When the Nb_{Zr} defect in tetragonal zirconium(IV) oxide is calculated with HSE06 (remark: this method missed its lab check on levels), the E_ZPL (hole capture, initial charge 0) is 4.15 eV, the Franck–Condon relaxation energy on hole trapping by the 0 charge state is 1.16 eV, the average phonon energy for hole capture in charge state 0 is 72 meV, the lower bound on the Huang–Rhys factor S for hole capture in charge state 0 is 16.2, the classical activation energy for non-radiative capture of a hole by the defect with charge 0 is 1.91 eV and the luminescence band maximum for radiative capture of a hole by the defect with charge 0 is 2.98 eV.
We ran scalar-relativistic PBE0 on a pair of neutral F and Zr atoms in vacuum (lowest state found, E(AB) − E(A) − E(B)) (remark: not checked against measurements) and found that its pair interaction energy at an interatomic distance of 0.45 Å is 995.9 eV, its pair interaction energy at an interatomic distance of 0.5 Å is 743.5 eV, its pair interaction energy at an interatomic distance of 0.6 Å is 423.6 eV, its pair interaction energy at an interatomic distance of 0.7 Å is 238.9 eV, its pair interaction energy at an interatomic distance of 0.8 Å is 135.1 eV and its pair interaction energy at an interatomic distance of 0.9 Å is 77.74 eV.
We ran B3LYP-D4/C-PCM on the third transition state in the aqueous cleavage of the Si-N bond of Si(NH2)3-N(SiH3)2 (a cluster model of silicon nitride) by two HF (3 further explicit waters, etchant at 1 mol/L, its parts already together, associative path; at this point: Si-F forms) and found that its Si(central)–N(leaving) bond length is 1.766 Å, its magnitude of the imaginary wavenumber is 108 1/cm, its r(Si–F, forming) is 2.445 Å and its angle between the forming bond and the leaving-group bond is 172 °.
When the EBCHDRu/NH₃ thermal ALD process for Ru on Ru(0001) (doses: 10 Pa for 2 s then 100 Pa for 10 s, with 5 s purges, PhEt: ethylbenzene, chd: 1,3-cyclohexadiene) is calculated with a mean-field microkinetic model on optB88-vdW//rev-vdW-DF2 (worse than guessing on published processes) (remark: this model missed its lab check; the model has no sink for the precursor's carbon, so any that stays limits growth; self-limited growth, with solid C favoured), the net Ru gain per ALD cycle at a substrate temperature of 400 °C is 0.42 atoms/nm².